D023 ZrAl<sub>3</sub> (I4/mmm), (100) slab, 6.0 Å thick film / PBEsol / density of states within about 0.2 eV of the Fermi level 0.709 states/eV per atom